Computed values

## CuAg3Ga2Al2Te8 in C2
DFT-HSE06 results
average distance from Cu to its 4 nearest neighbors: 2.616 Å
average distance from Ag to its 4 nearest neighbors: 2.762 Å

## CuAlSTe in Cc
DFT-HSE06 results
average distance from Cu to its 4 nearest neighbors: 2.476 Å